Computed values

DFT (r2SCAN) predicts that double perovskite Cs2AgInF6 has a conduction-band effective mass of 0.45 m_0. DFT-PBEsol gives Ga2AlInAs3Sb (space group No. 25) (under biaxial strain of -4.5% in the (010) plane) a theoretical band-gap energy of 0.00 eV. DFT-PBE gives WN2 (space group P63/mmc) (-1.2% uniaxial strain along [0001]) a theoretical band-gap energy of 1.33 eV. PET-OMat-S+D3(BJ) (machine-learned potential) predicts that Al2PAs (space group No. 6) (under uniaxial strain of +1.6% in the [010] direction) has an atomic volume of 21.6 A^3/atom. r²SCAN+rVV10 predicts that Bi2O2Se (space group I4/mmm) has a theoretical min. direct gap of 1.815 eV. DFT-PBEsol predicts that Sc2TaNbO8 (space group No. 3) (under uniaxial strain of +2.4% in the [100] direction) has an atomic volume of 11.6 A^3/atom. MACE-MPA-0 (machine-learned potential) predicts that ZrW4C5 (space group No. 187) has a min. optical phonon freq. at Γ (imag. as negative) of 69.20 cm^-1. rev-vdW-DF2 gives MgFeSn2H6 (space group Amm2) a net spin moment of 0.14 μB/atom. GFN1-xTB (tight binding) gives SnGe (space group No. 156) (under biaxial strain of -2% in the (0001) plane) a strain energy of 5.494 meV per atom and an avg. in-plane stress (+ = tension) of -1.528 GPa. DFT (r2SCAN) gives Fe3Pt3PdNi5 (space group Pm) (+0.5% uniaxial strain along [100]) a net spin moment of 1.29 μB/atom. PET-OMat-S (machine-learned potential) gives LiMgBi (space group No. 129) a C44 of 16.29 GPa. DFT-PBE predicts that YAuAl (space group No. 216) has a B0 of 79 GPa. DFT-PBEsol predicts that ScGaAl2N4 (space group No. 111) has a B0 of 180 GPa. DFT (LDA) gives Sn4AlInN2 (space group No. 187) an atomic volume of 19.3 A^3/atom. PET-MAD-S 1.6 (machine-learned potential) predicts that Sc2InAlN4 (space group No. 160) has an atomic volume of 10.8 A^3/atom. MACE-MPA-0 (machine-learned potential) predicts that an ultrathin sheet of NbCoTe2 (-1% in-plane biaxial strain) (remark: without LO-TO splitting) has a highest optical phonon frequency at Γ of 252 cm^-1.